With DFT-HSE06, we obtain for K2ZnSiS4 in #15 a net spin moment of 0.00 μB/atom.